Computed values

Crystal & Symmetry & Case & Functional & Remark & Result & expt. \\
\hline
(11-20)-oriented ZnCr4C2P surface & No. 187 & slab thickness = 5.7 Å & HISS & doubtful: it includes the strain energy of another functional's geometry & surface formation energy -0.16 J m-2 & - \\
Pt4Zr4SiGe3 & No. 6 & - & r²SCAN & - & computed energy band gap 0.00 eV & - \\
Li3YAs2 & P-3m1 & - & r2SCAN+SOC & - & computed energy band gap 0.43 eV & - \\
Hf8C2N3 & C2/m & neutral Hf vacancy (next to 2 C and 2 N), 26-atom cell, from the pure elements & SevenNet-l3i5 (machine-learned potential) & - & formation enthalpy 3.59 eV & - \\
InZn3Ca & No. 42 & - & BEEF-vdW & - & D(E) averaged from about 0.4 eV below to about 0.4 eV above EF 0.441 states/eV per atom & - \\
Zr3Ta2Ti3Si8 & Pm & neutral Zr vacancy (site 1 of 3), 32-atom cell & HSE & - & D(E) averaged from about 0.4 eV below to about 0.4 eV above EF 0.325 states/eV per atom & - \\
BaCa3Se4 & Imma & - & r²SCAN & - & volume per atom 29.2 Å³ per atom & - \\
(100)-oriented Ga4InAs5 surface & No. 119 & slab thickness = 6.1 Å & HSE & - & computed direct gap Eg,dir 1.326 eV & Ga0.8In0.2As (alloy, F-43m): band gap = 1.13 eV (film, 300 K, direct, epitaxial single crystal on (100) GaAs, n = 1e17 to 1e18 cm-3, electroreflectance) \\